Simulation summary

RuB2 (space group Pmmn) (+2.4% biaxial strain in the (001) plane, other dimensions held) was studied in r2SCAN+rVV10, where its density of states within about 0.2 eV of the Fermi level equals 0.194 states/eV per atom, its energy relative to the unstrained cell equals 20.94 meV/atom and its mean in-plane stress, positive in tension equals 15.01 GPa.
SiSbBr (space group #156) was studied in DFT (LDA), where its density of states within about 0.2 eV of the Fermi level equals 0.349 states/eV per atom and its mean Fermi velocity equals 4.915 10⁵ m/s.
TiTaRu2 (space group #123) (+0.5% isotropic strain within the (001) plane) was studied in DFT (PBE) (remark: doubtful: the average over energy may be far from the value at the Fermi level itself, and can even change the other way), where its density of states within about 0.2 eV of the Fermi level equals 0.816 states/eV per atom.
Within DFT (LDA), YMoSe3 (space group #156) (+2.4% isotropic strain within the (0001) plane) is found to have a density of states within about 0.2 eV of the Fermi level of 0.734 states/eV per atom, a spin polarisation near the Fermi level of -10.48 % and a largest spin moment on one atom of 1.124 μB.